ZrSSe in Pmn2<sub>1</sub>, no. 31, ultrathin sheet, number of layers: 1 by LDA => conduction band minimum below the vacuum level 5.4 eV
CaPS<sub>3</sub>, neutral P monovacancy in a sheet, 40-atom supercell by r2SCAN+D3(BJ)-ATM (remark: doubtful) => conduction band minimum below the vacuum level 3.8 eV
InAlSe2 in C2/c, (001) surface, 12.3 Å film by LDA => conduction band minimum below the vacuum level 4.1 eV
Pb<sub>4</sub>GeTe<sub>5</sub>(11-20) in R-3m, no. 166, 6.7 Å thick by r2SCAN => conduction band minimum below the vacuum level 4.4 eV
LiFeSn<sub>2</sub>O<sub>6</sub>(001) in C2/c, no. 15, 5.5 Å thick by PBEsol (remark: not the ground state) => conduction band minimum below the vacuum level 5.4 eV
In<sub>3</sub>AlSb<sub>4</sub>(11-20) in P3m1, no. 156, 9.1 Å thick by MS-B86bl => conduction band minimum below the vacuum level 3.6 eV
Fr2NaFeCl6 in Fm-3m, (110) surface, 14.6 Å film by r2SCAN => conduction band minimum below the vacuum level 5.5 eV
Ba<sub>2</sub>Ag<sub>2</sub>S<sub>2</sub>Se(001) in C2/m, no. 12, 5.9 Å thick by HLE16 => conduction band minimum below the vacuum level 2.6 eV
NiGaO3, (001) film, about 9 Å thick ({0001} on the underlying hexagonal axes), with In for the outermost Ga by SCAN+rVV10 => conduction band minimum below the vacuum level 4.1 eV
Sr<sub>5</sub>Se<sub>4</sub>Te(100) in I4/m, no. 87, 19.9 Å thick by GAM => conduction band minimum below the vacuum level 2.3 eV
YNbIr<sub>2</sub>Sb<sub>2</sub>(010) in Pmn2<sub>1</sub>, no. 31, 9.0 Å thick by HSE06 => conduction band minimum below the vacuum level 3.1 eV
Bi<sub>2</sub>Sb<sub>4</sub>S<sub>3</sub>Te<sub>6</sub> in Cm, no. 8, ultrathin sheet, layer count 2 by PBEsol+D3(BJ) => conduction band minimum below the vacuum level 4.5 eV